When a Co-on-B substitution (Co_B) in B2 O6 Pt1 Sr1 in R-3 (substitution level 1/8) is calculated with optB86b-vdW, the total magnetization of the cell is 0.000 μ_B and the maximum local spin moment is 0.000 μ_B.
We ran r2SCAN on a neutral missing Ga atom (v_Ga) (next to 1 N) in Ga3 N1 P2 in Imm2 (periodic cell with 30 atoms) and found that its total magnetization of the cell is 1 μ_B and its maximum local spin moment is 0.254 μ_B.
When an Ir-on-vanadium substitution (Ir_V) in lutetium vanadium oxide LuVO4 in C2/c (substitution level 1/4) is calculated with PBEsol, the total magnetization of the cell is 2 μ_B and the maximum local spin moment is 1.029 μ_B.
When a neutral missing N atom (v_N) in Al2 As2 In1 N1 in I-4m2 (periodic cell with 30 atoms) is calculated with HLE16 (remark: doubtful: the moment doesn't fit the electron count, so bands are partly filled on this k-mesh), the total magnetization of the cell is 0.842 μ_B and the maximum local spin moment is 0.038 μ_B.
We ran r2SCAN on P substituting for Si (site 6 of 8) in Sn3GeSi8 in P3m1 (1 in 24) (remark: doubtful) and found that its total magnetization of the cell is 0.333 μ_B and its maximum local spin moment is 0.015 μ_B.
When a Nb-on-U substitution (Nb_U) in cesium uranium oxide Cs2UO4 in I4/mmm (substitution level 1/5) is calculated with PBEsol+U, the total magnetization of the cell is 0.997 μ_B and the maximum local spin moment is 0.146 μ_B.
When a Ga-on-Pb substitution (Ga_Pb) in uranium lead oxide UPbO4 in Pbcm (substitution level 1/4) is calculated with PBEsol, the total magnetization of the cell is 0.999 μ_B and the maximum local spin moment is 0.381 μ_B.
We ran r2SCAN+rVV10 on a Br-on-Cl substitution (Br_Cl) (5-fold site) in francium copper chloride FrCuCl3 in C2/c (substitution level 1/18) and found that its total magnetization of the cell is 6 μ_B and its maximum local spin moment is 0.583 μ_B.
When a Cr-on-Bi substitution (Cr_Bi) (6-fold site) in bismuth oxide BiO2 in P-1 (substitution level 1/12) is calculated with PBEsol, the total magnetization of the cell is 1 μ_B and the maximum local spin moment is 0.686 μ_B.
When a Se-on-Br substitution (Se_Br) (site 2 of 3) in a sheet of Al1 Au1 Br3 Cl1 (substitution level 1/18) is calculated with PBEsol+SOC, the total magnetization of the cell is 0.994 μ_B, the maximum local spin moment is 0.353 μ_B and the largest single-atom μ_orb (magnitude) is 0.128 μ_B.
When Fe substituting for Ga (4-fold site) in Ga2Al4N3P3 in Cm (1 in 4) is calculated with r2SCAN+rVV10, the total magnetization of the cell is 5 μ_B and the maximum local spin moment is 3.572 μ_B.
When a neutral missing Mg atom (v_Mg) in ordered Mg0.25Cd0.5Hg0.25S in P3m1 (periodic cell with 32 atoms) is calculated with TM (remark: doubtful: the moment doesn't fit the electron count, so bands are partly filled on this k-mesh), the total magnetization of the cell is 1.56 μ_B and the maximum local spin moment is 0.270 μ_B.